Computed values

formula & symmetry & system & functional & remark & result \\
\hline
CdCu$_{2}$SiTe$_{2}$Se$_{2}$ & #42 & Se-site vacancy ($\mathrm{V_{Se}}$) & r2SCAN+rVV10 with HSE06 band edges & - & number of unpaired electrons in the 0 charge state 0.00; number of unpaired electrons in the -1 charge state 1; number of unpaired electrons in the -2 charge state 0.00 \\
Ag$_{5}$LaBa$_{2}$S$_{6}$ & #12 & S-site vacancy ($\mathrm{V_{S}}$), Wyckoff site 4i, x = 0.41, y = 0, z = 0.26 & r2SCAN with HSE06 band edges & further charges may be stable; From another starting structure this defect rearranged the whole cell, so a lower form exists, its energies are upper limits, and its levels may be wrong & 300 K emission peak width (FWHM) for capture of a CBM electron by the +2 charge state 0.47 eV \\
MoN & #194 & Mn as a dilute alloying solute & DFT (r2SCAN) & it replaces Mo & ΔH$_{sol}$ at saturation 0.14 eV; relaxation volume ΔV$_{rel}$ -0.3 Å³ per solute atom; impurity magnetic moment 3.6 μB \\
ThTm$_{2}$Dy$_{3}$Tb$_{6}$ & #12 & - & DFT (r2SCAN) & - & V/N 32 Å³ per atom \\
Zn2GeSiN4 & I-4 & Si vacancy, in equilibrium with the phases into which the crystal would decompose & r2SCAN with HSE06 band edges & further charges may be stable & formation energy (charge +4, Fermi level at VBM) 2.36 eV; formation energy (charge +3, Fermi level at VBM) 2.92 eV; formation energy (charge +2, Fermi level at VBM) 3.53 eV; formation energy (charge +1, Fermi level at VBM) 4.96 eV; formation energy (charge 0, Fermi level at VBM) 7.01 eV; formation energy (charge -1, Fermi level at VBM) 10.26 eV \\
X2-Er2SiO5 & C2/c & (10-1) surface, ending in O over O and Er & DFT (r2SCAN) & 4f levels left out & energy of occupied surface states above the valence band maximum 0.45 eV; depth of empty surface states below the conduction band minimum 0.21 eV; mean in-plane tensile surface stress 0.9 N/m \\
zinc-blende SiC & - & vacancy–Al defect pair ($\mathrm{V_{Si}}$–$\mathrm{Al_{Si}}$) & hybrid DFT (HSE06) & Al_Si–v_Si(+1) can rearrange into a lower defect; Al_Si–v_Si can rearrange into a lower defect & net magnetic moment of the defect with charge +1 0 μB \\
HTeO$_{3}$ & #33 & small electron polaron & r2SCAN+rVV10 & - & trapping energy 0.92 eV; level position below the CBM 2.21 eV; distortion energy E$_{dist}$ 1.29 eV; barrier height for site-to-site hopping 0.26 eV \\
Tl$_{5}$Th$_{3}$ & #63 & (110) slab, outermost layer Tl, subsurface Tl and 2 Th & DFT (r2SCAN) & - & mean in-plane tensile surface stress 0.5 N/m \\
Bi$_{13}$O$_{20}$ & #197 & (100) slab, outermost layer 2 O, subsurface Bi$_{2}$O$_{2}$, from the bulk band edges & hybrid DFT (HSE06) & - & ionisation energy 5.3 eV \\
CaFe2O4-type Y$_{2}$SrO$_{4}$ & - & Sr-site vacancy ($\mathrm{V_{Sr}}$) & r2SCAN with HSE06 band edges & further charges may be stable & number of unpaired electrons in the +2 charge state 0.00; number of unpaired electrons in the 0 charge state 0.00; number of unpaired electrons in the -1 charge state 1; number of unpaired electrons in the -2 charge state 0.00 \\
monoclinic HfO2 & P21/c & S on O's site next to interstitial Li & PBE0 & a level of S_O–Li_i may be missing & binding energy of the complex ($\mathrm{S_{O}}^{+2}$ + $\mathrm{Li_{i}}^{+1}$ → ($\mathrm{S_{O}}$-$\mathrm{Li_{i}}$)$^{+3}$, energy cost of separating the pair) -0.24 eV; binding energy of the complex ($\mathrm{S_{O}}^{0}$ + $\mathrm{Li_{i}}^{+1}$ → ($\mathrm{S_{O}}$-$\mathrm{Li_{i}}$)$^{+1}$, energy cost of separating the pair) 0.08 eV \\
Nb$_{3}$NiSe$_{6}$ & #182 & (10-10) slab, outermost layer half a plane of Nb$_{2}$Se$_{4}$, subsurface NiNb$_{2}$Se$_{4}$ & DFT (r2SCAN) & - & m$_{loc}$ of the uppermost Ni sites 0.05 μB \\
wurtzite GaN & P63mc & O on N's site next to Sc on Ga's site & hybrid DFT (HSE06) & - & net magnetic moment of the defect with charge +1 0 μB \\
V$_{2}$LuO$_{6}$ & #2 & (001) slab, outermost layer O, subsurface O and V & r2SCAN+U & - & specific surface energy 0.9 J/m^2 \\
ZnP2S6 & C2/c & As on S's site, site 8f at 0.15 0.44 0.58 & hybrid DFT (HSE06) & - & transition level ε(+1/0) measured from the VBM 0.67 eV; transition level ε(+1/0) measured down from the CBM 2.37 eV; transition level ε(0/-1) measured from the VBM 1.48 eV; transition level ε(0/-1) measured down from the CBM 1.57 eV \\